Crystal, Symmetry, Case, Functional, Lowest optical phonon at the zone centre (negative if imaginary) [cm⁻¹]
BaSbO₃, "R3̄, #148", "biaxial ε_∥ = -1.5%, (112̄0) plane", HSE06 hybrid DFT, 46.54
CaZrBi₂, "R3̄m, #166", -, PET-OMat-S (machine-learned potential), 83.73